DFT results

compound; symmetry; method; DFT bandgap difference (rutile-type minus original structure) [eV]; volume difference of the rutile phase relative to the original structure [%]
calcium chloride CaCl2; Fm-3m, #225; the relaxation of a second structure type (r²SCAN); 0.56; 13.6